Simulation summary

We ran DFT-r2SCAN on a-Ta$_{0.79}$Ti$_{0.21}$O$_{2.4}$ (remark: a learned potential made the glass) and found that its static dielectric constant is 18.710. When a-Ta$_{0.51}$Al$_{0.26}$Ge$_{0.23}$O$_{2.125}$ is calculated with DFT-r2SCAN (remark: a learned potential made the glass), the static dielectric constant is 11.919. We ran DFT-r2SCAN on amorphous Ta81Pb19 oxide (remark: a learned potential made the glass) and found that its static dielectric constant is 20.667. When amorphous aluminum silicon boron oxynitride (Si/(Al+Si+B) = 0.12, B/(Al+Si+B) = 0.11, N/(N+O) = 0.33) is calculated with DFT-r2SCAN (remark: a learned potential made the glass), the static dielectric constant is 8.485. When amorphous Si50Al37Ca13 oxide is calculated with DFT-r2SCAN (remark: a learned potential made the glass), the static dielectric constant is 6.540. We ran DFT-r2SCAN on a-In$_{0.64}$Sn$_{0.36}$O$_{x}$ (remark: a learned potential made the glass) and found that its static dielectric constant is 15.025. When a-In$_{0.4}$Zn$_{0.37}$Zr$_{0.23}$O$_{1.43}$ is calculated with DFT-r2SCAN (remark: a learned potential made the glass), the static dielectric constant is 18.264. We ran DFT-r2SCAN on amorphous silicon aluminum boron oxynitride (Al/(Si+Al+B) = 0.35, B/(Si+Al+B) = 0.06, N/(N+O) = 0.34) (remark: a learned potential made the glass) and found that its static dielectric constant is 7.343.